a free-standing (110) film of 5 cation layers cut from polar orthorhombic (Pmn21) HfO2 (indexed on a 3.4 × 5.1 × 3.8 Å cell, at +3% biaxial strain, bare) was studied in LDA on r²SCAN+rVV10 geometries (remark: not checked against measurements), where its surface energy (mean of both faces, relative to the equally strained crystal) equals 1.65 J/m2, its energy relative to the bulk monoclinic (P21/c) phase without strain equals 708.3 meV per cation, its energy of the equally strained crystal that it was cut from relative to the bulk monoclinic (P21/c) phase without strain equals 197.5 meV per cation and its magnitude of the difference between its faces' vacuum levels equals 0.01 eV.